Computed values

Within r²SCAN, a Cu1 Ga1 O3 S1 Sr2(100) slab (space group P4/nmm) (3.8 Å film) is found to have a work function of 3.37 eV.
Sb_Ti in Ag3 F7 Ti1 (space group R3m) (1 in 4) was studied in optB88-vdW (remark: doubtful: it includes the strain energy of another functional's geometry), where its substitution energy equals 7.66 eV.
Within r²SCAN, an Au3 Co2 Hf3(10-10) slab (space group P-62m) (18.0 Å film) is found to have a mean distance to the nearest neighbour of 2.633 Å, a distance between the film's outermost nuclei of 16.46 Å and a shortest distance between two atoms of 2.495 Å.
Ag4 Sc1 Y1 (space group Cmmm) was studied in GGA-PBEsol, where its lowest optical phonon at the zone centre (negative if imaginary) equals 22.52 cm⁻¹.